Crystal & Space group & Functional & E(VB) − E(VB−1) [eV] \\
\hline
monoclinic Bi2CdS4 & C2/m, no. 12 & r2SCAN+rVV10 & 0.05 \\